Formula	Symmetry	System	Method	Remark	Result
cuprite (cuprous oxide)	-	Cl$_{O}$–Cl$_{O}$ pair, in the q = 0 charge state	r2SCAN	-	average Bader charge of 3 Cu atoms 4.0 Å from the defect center 0.57 e; Bader charge of one Cu atom 4.6 Å from the defect center 0.23 e; Bader charge of one O atom 4.6 Å from the defect center -1.10 e; average Bader charge of 2 Cu atoms 4.8 Å from the defect center 0.59 e; average Bader charge of 2 Cu atoms 5.5 Å from the defect center 0.56 e
copper interstitial in hydrogenated SiCN glass, 21 at.% hydrogen	-	q = +1, mean over supercells	r2SCAN	the glass is a bond-switching model	Bader charge of Cu at the transition state of migration 0.54 e; total spin magnetic moment at the top of the migration barrier 0.0 Bohr magnetons; nearest-neighbor distance of Cu at the transition state of migration 1.56 Å; distortion energy of the amorphous matrix at the saddle point for migration 0.79 eV
cubic ScAl	Pm$\bar{3}$m	vacancy-assisted copper migration, occupying the Sc lattice site, associated with a missing Sc atom	r2SCAN	-	q$_{Bader}$(Cu) at the transition state -1.08 e; transition-state copper magnetic moment 0 Bohr magnetons; saddle-point relaxation volume -10.7 Å³; shortest Cu-Al interatomic distance at the saddle point 2.57 Å; shortest Cu-Sc interatomic distance at the saddle point 2.89 Å